First-principles data

gas-phase DEA reaction HfHCl3 + e⁻ → HfCl3⁻ + H / r2SCAN-D4//ωB97X-D3(BJ) (remark: not checked against measurements) / thermodynamic threshold energy at 0 K: 2.06 eV
HfO2 (hafnium oxide), O knock-on, monoclinic baddeleyite structure, axes a < b < c, β = 99°, bonded to 3 Hf, 192-atom cell at 0 K, kicked about 3° off the line of one of its bonds, away from that neighbour, 33° from pointing at a bonded neighbour, 112° from the c axis, on a line that passes 1.0 Å from the O atom 2.3 Å ahead, one trajectory after a recoil of 29.7 eV / r2SCAN molecular dynamics / PKA displacement at t = 28.08 fs: 2.65 Å / PKA displacement at t = 41.54 fs: 3.41 Å / PKA displacement at t = 63.54 fs: 3.78 Å / PKA displacement at t = 93.88 fs: 3.86 Å / PKA displacement at t = 139.16 fs: 3.95 Å / PKA displacement at t = 207.87 fs: 3.71 Å
Si0.5Ge0.5(100)-(2×1), with one H on each dimer atom, etch step (*Si)GeH3 → *SiH + GeH2(g) (GeH2 leaving; once the site has reacted with 2 H2), at the Ge that starts bonded to H at 1.53, H at 1.53, H at 1.54 and Si at 2.39 Å, whose 1.53 Å bond breaks, whose 2.39 Å bond breaks, 1.22 nm² cell / HSE06-D3(BJ)//r2SCAN+rVV10 with a CCSD(T) cluster correction (remark: r2SCAN+rVV10 missed its lab check on barriers; a lower path may exist; one random arrangement of the alloy; the products lie above the transition state; the saddle covers only part of the step) / reaction barrier: 1.45 eV / overall activation energy (maximum energy rise from any state to any later state, desorption included): 1.99 eV
rutile TiO2 supercell (8 formula units) with 1 Zr substituting for Ti, (110) film clamped to the lattice of RuO2, space group C2 / LDA (remark: not checked against measurements; functionals give different space groups; for one orientation of the dopants) / energy of the strained cell relative to the stress-free cell: 73.2 meV per formula unit / mean in-plane stress (positive for tension): 1.3 GPa / in-plane epitaxial strain applied through basal lattice constant a (positive for tension): -3.46 % / in-plane strain imposed via lattice parameter c (positive = tensile): 3.96 %
elementary step RuH2(PF3)4* → RuH2(PF3)3* + PF3* over Ru(0001) in the presence of 5.7 preadsorbed CO species per nm², 1.59 nm² cell / RPBE//rev-vdW-DF2 (remark: further bonds break past the saddle; the top lies below the separated reactants or products) / reverse Ea relative to isolated adsorbed products: 2.15 eV / Ea,app (from the gas-phase reactant): 1.90 eV
GaN constrained to the flat-layered hexagonal structure with Sc (50% of total cations) segregated to every second cation layer along [0001], stress-free, Ga24Sc24N48 cell / r²SCAN (remark: not checked against measurements) / energy above the wurtzite phase: 115.4 meV per formula unit
amorphous indium gallium zinc oxide with an atomic ratio of In:Ga:Zn = 2:1:1, O atom (bonded to 2 In and 1 Zn; 2.73 Å from the defect) at an O vacancy (charge +2; the missing O was bonded to 3 In and 1 Zn; nearest metals In at 2.2 Å, In at 2.2 Å, In at 2.4 Å, Zn at 2.9 Å and In at 3.6 Å) / r²SCAN (remark: such values missed their lab check; a learned potential made the glass; includes a lasting rearrangement of the glass) / ¹⁷O quadrupolar coupling constant C_Q: 3.31 MHz / EFG asymmetry parameter η: 0.79
an isolated pair of neutral Sc and Tc atoms, lowest electronic state found, classical scattering by the repulsive part of the potential, by centre-of-mass energy / scalar-relativistic LDA (remark: not checked against measurements) / transport cross-section σtr at E = 100 eV: 3.59 Å² / transport cross-section σtr at E = 300 eV: 2.35 Å² / transport cross-section σtr at E = 1000 eV: 1.32 Å² / transport cross-section σtr at E = 3000 eV: 0.659 Å²
the reaction ScCl* + H* → Sc* + HCl* on Al/Sc-terminated Al3Sc(111) / optB88-vdW//rev-vdW-DF2 (remark: the same calculation in rev-vdW-DF2 missed its lab check; no saddle, and the path may rise further) / E_max(proposed path) − ΣE(separately adsorbed reactants): 2.97 eV
amorphous indium gallium zinc oxide with an atomic ratio of In:Ga:Zn = 1:4:1, Zn atom (neighbours O at 1.88, 1.99, 2.10, 2.12 and 2.39 Å; H at 1.77 Å; nearest metal Ga at 2.70 Å; 1.77 Å from the defect) at an O vacancy holding two H (charge +1; as two H on metals; the missing O was bonded to 3 Ga and 1 Zn; nearest metals Ga at 1.8 Å, Ga at 2.0 Å, Ga at 2.4 Å, Zn at 2.5 Å and Ga at 3.5 Å) / LAK on r2SCAN geometries (remark: a learned potential made the glass; the structure isn't a minimum in HSE06; this form is never the stable one in HSE06) / s-like net spin within the atom's PAW radius: -0.008 electrons / α minus β p-electron population in the atom's PAW sphere: 0.018 electrons / d-orbital spin population in the atom's PAW sphere: 0.087 electrons
bare Ta(110), ordered monolayer of the thiol C2H6S (R-SH → RS* + ½ H2, R = ethyl), 4.35 molecules per nm², 1 per cell / rev-vdW-DF2 (remark: this kind of calculation missed its lab check) / film thickness from the topmost atom of the uncoated substrate to the topmost atom of the monolayer, ignoring hydrogen: 4.0 Å
bixbyite indium oxide, substitutional Cu on the In site, S6-symmetric In site, neutral, 2 unpaired electrons / PBEsol (partly with r2SCAN force constants) + T-matrix and Boltzmann transport (remark: the same calculation in r2SCAN missed its lab check; leaves out scattering by the defect's spin or reorientation) / critical defect density nc for a 10% loss of lattice thermal conductivity (LTC) at room temperature: 2.7e+20 per cm³
gaseous GeH2(OH), name: dihydrido(hydroxo)germanium / ωB97M-V//ωB97X-D3(BJ) / Ge 4p character of the added electron's orbital in the geometry-optimised anion: 62 % / Ge 4s character of the added electron's orbital in the geometry-optimised anion: 20 % / H 1s character of the added electron's orbital in the geometry-optimised anion: 15 % / RMS radius of the excess-electron orbital in the relaxed anion: 1.8 Å
gas-phase reaction Al(CH3)3 + SiF(OH)(OSiH3)2 → Al(OSiF(OSiH3)2)(CH3)2 + CH4, second reactant: a molecular model of a silanol beside a fluoride; surface modeled: silica / PW6B95-D3(BJ)//ωB97X-D3(BJ) (remark: not checked against measurements) / enthalpic barrier at 298 K from infinitely separated reactants along the singlet reaction path: -33.3 kJ mol⁻¹
the gas-phase dissociative ionization e⁻ + Te(NH2)(NEtMe) → Te(NEtMe)⁺ + NH2 + 2 e⁻ / PBE0-D3(BJ)//ωB97X-D3(BJ) (remark: not checked against measurements; a ground state's spin is unsure) / thermodynamic threshold energy at 0 K: 9.49 eV
bare InP(110), reaction SiH4(g) → SiH3* + H* (dissociative adsorption; SiH3 goes to the P atom and H to the In atom) at two top atoms that surface each other across a trough (bare In and bare P), 1.47 nm² cell / r2SCAN+rVV10 / TS bond length of the new Si-P bond: 2.35 Å / TS bond length of the new H-In bond: 1.83 Å / TS bond length of the scissile Si-H bond: 2.04 Å